Calculated properties

the reactant complex of the gas-phase oxidative addition Ir(acac)(CO) + PH3 → IrH(acac)(PH2)(CO), singlet; acac: acetylacetonate; ωB97X-D3(BJ); P–H distance (bond broken in the reaction): 1.41 angstrom; Mayer bond order for the phosphorus–hydrogen bond that undergoes cleavage in the reaction: 0.94; Ir-P bond distance (bond that forms during the reaction): 2.20 angstrom; Mayer bond order for the iridium–phosphorus bond established in the course of the reaction: 1.22; Ir-H bond distance (bond that forms during the reaction): 3.07 angstrom; Mayer bond order for the iridium–hydrogen bond established in the course of the reaction: 0.00